Computed values

When WCl5 adsorbed on a full inhibitor layer of (dimethylamino)trimethylsilane (bound by SiMe3(NMe2) + H* → SiC3H9* + C2H7N; 2.8 per nm²), less one molecule per cell, on non-crystalline SiO2 with 4.1 surface OH groups per square nanometer (1.45 nm² cell, gas at 10 Pa) is calculated with transition-state theory on rev-vdW-DF2//r2SCAN+rVV10 (remark: not checked against measurements; one patch of a glass that a learned potential made; the slab has a lower form; with estimated vibrations), the log10 of the fractional coverage of physisorbed or chemisorbed intact molecules in equilibrium with the gas at 400 °C, not counting reactions is -8.9.